First-principles data

monoclinic VInSe4 (space group P21/c, No. 14), spins alternating (001) planes
functional: LDA
computed electronic band gap: 0.00 eV

rhombohedral Sn3PbS4 (space group R-3m, No. 166)
functional: LDA
average volume per atom: 23.6 A^3/atom